Calculated properties

[r²SCAN] Re6W2Zr3Hf (space group Cm, #8): compression modulus = 258 GPa
[r²SCAN] Ti2In2N (space group R-3m): compression modulus = 113 GPa
[r²SCAN] Ti2SiO6 (space group P-31m): compression modulus = 275 GPa
[r²SCAN] AlCoNa2O4 (space group R-3m, #166): compression modulus = 155 GPa
[PBEsol] Co4Rh5Be3 (space group P4/mmm): compression modulus = 233 GPa
[r²SCAN] Be4FeGe (space group F-43m, #216): compression modulus = 161 GPa
[r²SCAN+U] Ni3VO4(AsO4) (space group C2/m): compression modulus = 147 GPa
[r²SCAN+U] MnFeZr2O5N (space group P31m): compression modulus = 184 GPa